{"formula": "hydroxylated HfO2 (monoclinic) (-111), 2.3 terminal + 2.3 bridging OH/nm^2", "case": "reaction O-H* + Fe(iPr-amd)2 → O-Fe(iPr-amd)* + HiPr-amd (first ligand exchange; iPr-amd = N,N'-diisopropylacetamidinato), slab model with a 1.31 nm² lateral cell", "xc": "RPBE//r2SCAN+rVV10", "remark": "not checked against measurements", "adsorption energy of the reactant before it reacts (negative values mean binding) [eV]": 1.87, "reaction energy from separated reactants to separated products [eV]": -0.11, "E_rxn at the most stable site found (separated products vs. separated reactants) [eV]": 0.70, "ΔE_rxn from the separated reactants to the adsorbed products, prior to desorption [eV]": 1.44, "energy required to desorb the gaseous product [eV]": -1.54}
{"formula": "TiN(111) where the next N layer is entirely NH", "case": "reaction N-H* + SiCl4 → N-SiCl3* + HCl (first ligand exchange), slab model with a 0.93 nm² lateral cell", "xc": "r2SCAN+rVV10", "remark": "not checked against measurements", "adsorption energy of the reactant before it reacts (negative values mean binding) [eV]": -0.40, "reaction energy from separated reactants to separated products [eV]": -0.56, "E_rxn at the most stable site found (separated products vs. separated reactants) [eV]": -0.65, "ΔE_rxn from the separated reactants to the adsorbed products, prior to desorption [eV]": -0.88, "energy required to desorb the gaseous product [eV]": 0.31}